DFT results

RhK₂CsCl₆ (space group Pmmn) by r2SCAN+rVV10 → mean Bader effective charge Q<sub>B</sub> of Cs 0.89 e, mean Bader effective charge Q<sub>B</sub> of K 0.88 e, mean Bader effective charge Q<sub>B</sub> of Rh 1.03 e, mean Bader effective charge Q<sub>B</sub> of Cl -0.61 e
MgGe<sub>2</sub>Te<sub>3</sub> (space group Immm, No. 71) by r2SCAN+rVV10 → mean Bader effective charge Q<sub>B</sub> of Mg 1.62 e, mean Bader effective charge Q<sub>B</sub> of Ge 0.47 e, mean Bader effective charge Q<sub>B</sub> of Te -0.85 e
MnScInTe<sub>3</sub> (space group P2<sub>1</sub>/m, No. 11) by r2SCAN+rVV10 → mean Bader effective charge Q<sub>B</sub> of Mn 0.85 e, mean Bader effective charge Q<sub>B</sub> of Sc 1.68 e, mean Bader effective charge Q<sub>B</sub> of In 0.58 e, mean Bader effective charge Q<sub>B</sub> of Te -1.04 e
MgMoRu<sub>2</sub> (space group P4/mmm, No. 123) by r²SCAN → mean Bader effective charge Q<sub>B</sub> of Mg 1.58 e, mean Bader effective charge Q<sub>B</sub> of Mo 0.78 e, mean Bader effective charge Q<sub>B</sub> of Ru -1.18 e
Sc<sub>4</sub>NS<sub>3</sub> (space group Cmmm, No. 65) by r²SCAN → mean Bader effective charge Q<sub>B</sub> of Sc 1.67 e, mean Bader effective charge Q<sub>B</sub> of N -2.05 e, mean Bader effective charge Q<sub>B</sub> of S -1.54 e
Ba2Ag3SnBi4 (space group P-4m2) by r2SCAN+rVV10 → mean Bader effective charge Q<sub>B</sub> of Ba 1.33 e, mean Bader effective charge Q<sub>B</sub> of Ag -0.28 e, mean Bader effective charge Q<sub>B</sub> of Sn -0.05 e, mean Bader effective charge Q<sub>B</sub> of Bi -0.44 e
MnFe3Sn2(PO4)6 (space group R3) by r2SCAN+U → mean Bader effective charge Q<sub>B</sub> of Mn 1.61 e, mean Bader effective charge Q<sub>B</sub> of Fe 1.87 e, mean Bader effective charge Q<sub>B</sub> of Sn 2.69 e, mean Bader effective charge Q<sub>B</sub> of P 3.89 e, mean Bader effective charge Q<sub>B</sub> of O -1.50 e
Ti2Ni2Ga (space group Immm) by r²SCAN → mean Bader effective charge Q<sub>B</sub> of Ti 1.33 e, mean Bader effective charge Q<sub>B</sub> of Ni -1.14 e, mean Bader effective charge Q<sub>B</sub> of Ga -0.38 e
BaNd<sub>2</sub>Mn<sub>2</sub>O<sub>7</sub> (space group I4/mmm, No. 139) by r2SCAN+U → mean Bader effective charge Q<sub>B</sub> of Ba 1.57 e, mean Bader effective charge Q<sub>B</sub> of Nd 2.17 e, mean Bader effective charge Q<sub>B</sub> of Mn 1.78 e, mean Bader effective charge Q<sub>B</sub> of O -1.35 e
CoZnSb (space group F-43m, No. 216) by r²SCAN → mean Bader effective charge Q<sub>B</sub> of Co -0.38 e, mean Bader effective charge Q<sub>B</sub> of Zn 0.35 e, mean Bader effective charge Q<sub>B</sub> of Sb 0.03 e
KBS4O14 (space group Cc) by r²SCAN → mean Bader effective charge Q<sub>B</sub> of K 0.93 e, mean Bader effective charge Q<sub>B</sub> of B 2.45 e, mean Bader effective charge Q<sub>B</sub> of S 3.96 e, mean Bader effective charge Q<sub>B</sub> of O -1.37 e
MgIr<sub>2</sub>Ge (space group Fm-3m, No. 225) by r²SCAN → mean Bader effective charge Q<sub>B</sub> of Mg 1.63 e, mean Bader effective charge Q<sub>B</sub> of Ir -1.12 e, mean Bader effective charge Q<sub>B</sub> of Ge 0.60 e
PtIn<sub>6</sub>Ga<sub>2</sub>O<sub>8</sub> (space group Fm-3m, No. 225) by r²SCAN → mean Bader effective charge Q<sub>B</sub> of Pt -1.49 e, mean Bader effective charge Q<sub>B</sub> of In 1.38 e, mean Bader effective charge Q<sub>B</sub> of Ga 1.90 e, mean Bader effective charge Q<sub>B</sub> of O -1.32 e
VNi7As2 (space group I4/mmm) by r²SCAN → mean Bader effective charge Q<sub>B</sub> of V 1.16 e, mean Bader effective charge Q<sub>B</sub> of Ni -0.10 e, mean Bader effective charge Q<sub>B</sub> of As -0.24 e
In<sub>3</sub>Sn (space group Fm-3m, No. 225) by r²SCAN → mean Bader effective charge Q<sub>B</sub> of In 0.06 e, mean Bader effective charge Q<sub>B</sub> of Sn -0.19 e
Sr<sub>2</sub>Co<sub>5</sub>B<sub>4</sub> (space group Fmmm, No. 69) by r²SCAN → mean Bader effective charge Q<sub>B</sub> of Sr 1.30 e, mean Bader effective charge Q<sub>B</sub> of Co -0.12 e, mean Bader effective charge Q<sub>B</sub> of B -0.50 e
Cs8Au3Cl4F (space group R-3m) by r2SCAN+rVV10 → mean Bader effective charge Q<sub>B</sub> of Cs 0.83 e, mean Bader effective charge Q<sub>B</sub> of Au -0.77 e, mean Bader effective charge Q<sub>B</sub> of Cl -0.85 e, mean Bader effective charge Q<sub>B</sub> of F -0.90 e
Tl3Zn2NiF9 (space group P-3m1) by r2SCAN+U → mean Bader effective charge Q<sub>B</sub> of Tl 0.89 e, mean Bader effective charge Q<sub>B</sub> of Zn 1.52 e, mean Bader effective charge Q<sub>B</sub> of Ni 1.50 e, mean Bader effective charge Q<sub>B</sub> of F -0.80 e
AuIr<sub>5</sub>S<sub>8</sub> (space group F-43m, No. 216) by r²SCAN → mean Bader effective charge Q<sub>B</sub> of Au 0.21 e, mean Bader effective charge Q<sub>B</sub> of Ir 0.55 e, mean Bader effective charge Q<sub>B</sub> of S -0.37 e
CaTa<sub>6</sub>Sn<sub>6</sub> (space group P6/mmm, No. 191) by r²SCAN → mean Bader effective charge Q<sub>B</sub> of Ca 1.32 e, mean Bader effective charge Q<sub>B</sub> of Ta 0.44 e, mean Bader effective charge Q<sub>B</sub> of Sn -0.66 e
ZnPt<sub>2</sub>AuO<sub>6</sub> (space group Cmmm, No. 65) by r²SCAN → mean Bader effective charge Q<sub>B</sub> of Zn 1.37 e, mean Bader effective charge Q<sub>B</sub> of Pt 1.50 e, mean Bader effective charge Q<sub>B</sub> of Au 1.11 e, mean Bader effective charge Q<sub>B</sub> of O -0.91 e
NaCaPuCl<sub>6</sub> (space group P-31c, No. 163) by r2SCAN+U → mean Bader effective charge Q<sub>B</sub> of Na 0.90 e, mean Bader effective charge Q<sub>B</sub> of Ca 1.60 e, mean Bader effective charge Q<sub>B</sub> of Pu 2.07 e, mean Bader effective charge Q<sub>B</sub> of Cl -0.76 e
ScTa<sub>4</sub>Mn<sub>5</sub> (space group P4/mmm, No. 123) by r²SCAN → mean Bader effective charge Q<sub>B</sub> of Sc 1.24 e, mean Bader effective charge Q<sub>B</sub> of Ta 0.62 e, mean Bader effective charge Q<sub>B</sub> of Mn -0.75 e
Na<sub>4</sub>Ce<sub>2</sub>Br<sub>9</sub> (space group P-3c1, No. 165) by r2SCAN+U → mean Bader effective charge Q<sub>B</sub> of Na 0.88 e, mean Bader effective charge Q<sub>B</sub> of Ce 1.80 e, mean Bader effective charge Q<sub>B</sub> of Br -0.79 e
CaNi5Sn3 (space group Cmcm) by r²SCAN → mean Bader effective charge Q<sub>B</sub> of Ca 1.41 e, mean Bader effective charge Q<sub>B</sub> of Ni -0.34 e, mean Bader effective charge Q<sub>B</sub> of Sn 0.09 e
SrSiTeO<sub>6</sub> (space group P312, No. 149) by r²SCAN → mean Bader effective charge Q<sub>B</sub> of Sr 1.72 e, mean Bader effective charge Q<sub>B</sub> of Si 3.31 e, mean Bader effective charge Q<sub>B</sub> of Te 3.43 e, mean Bader effective charge Q<sub>B</sub> of O -1.41 e
C<sub>13</sub>H<sub>18</sub>N<sub>2</sub>O<sub>2</sub>S (space group P-1, No. 2) by r2SCAN+rVV10 → mean Bader effective charge Q<sub>B</sub> of C 0.03 e, mean Bader effective charge Q<sub>B</sub> of H 0.06 e, mean Bader effective charge Q<sub>B</sub> of O -1.39 e, mean Bader effective charge Q<sub>B</sub> of N -0.92 e, mean Bader effective charge Q<sub>B</sub> of S 3.17 e
WNi<sub>2</sub>Ir (space group I-4m2, No. 119) by r²SCAN → mean Bader effective charge Q<sub>B</sub> of W 1.06 e, mean Bader effective charge Q<sub>B</sub> of Ni -0.08 e, mean Bader effective charge Q<sub>B</sub> of Ir -0.90 e
Mg<sub>2</sub>Zr<sub>2</sub>Zn (space group I4/mmm, No. 139) by r²SCAN → mean Bader effective charge Q<sub>B</sub> of Mg 0.90 e, mean Bader effective charge Q<sub>B</sub> of Zr -0.33 e, mean Bader effective charge Q<sub>B</sub> of Zn -1.15 e
Sr<sub>2</sub>Pd<sub>4</sub>SnGe<sub>3</sub> (space group P-4m2, No. 115) by r²SCAN → mean Bader effective charge Q<sub>B</sub> of Sr 1.42 e, mean Bader effective charge Q<sub>B</sub> of Pd -0.73 e, mean Bader effective charge Q<sub>B</sub> of Sn 0.28 e, mean Bader effective charge Q<sub>B</sub> of Ge -0.07 e
PbPa<sub>2</sub>MoO<sub>8</sub> (space group Cmmm, No. 65) by r²SCAN → mean Bader effective charge Q<sub>B</sub> of Pb 1.47 e, mean Bader effective charge Q<sub>B</sub> of Pa 2.96 e, mean Bader effective charge Q<sub>B</sub> of Mo 2.34 e, mean Bader effective charge Q<sub>B</sub> of O -1.22 e
Ti<sub>3</sub>NiZn<sub>2</sub> (space group P4mm, No. 99) by r²SCAN → mean Bader effective charge Q<sub>B</sub> of Ti 0.92 e, mean Bader effective charge Q<sub>B</sub> of Ni -0.92 e, mean Bader effective charge Q<sub>B</sub> of Zn -0.82 e